When a disordered solid solution of GdGa₀.₈₇₅Ti₀.₁₂₅O₃ (space group Pnma) is calculated with r2SCAN+U, the average titanium–oxygen nearest-neighbour (NN) separation is 2.03 Å and the average gallium–oxygen nearest-neighbour (NN) separation is 1.99 Å.

We ran DFT (r2SCAN) on a disordered solid solution of Zr₀.₀₂₄Ge₀.₉₇₆O₂ (space group P4₂/mnm) and found that its average germanium–oxygen nearest-neighbour (NN) separation is 1.89 Å and its average zirconium–oxygen nearest-neighbour (NN) separation is 2.04 Å.

When a disordered solid solution of Sr₀.₅Cd₀.₅CN₂ (space group R-3m) is calculated with DFT (r2SCAN), the average cadmium–nitrogen nearest-neighbour (NN) separation is 2.41 Å and the average strontium–nitrogen nearest-neighbour (NN) separation is 2.59 Å.

When a disordered solid solution of Gd₂Sn₁.₅Ru₀.₅O₇ (space group Fd-3m) is calculated with DFT (r2SCAN), the average tin–oxygen nearest-neighbour (NN) separation is 2.06 Å and the average ruthenium–oxygen nearest-neighbour (NN) separation is 2.01 Å.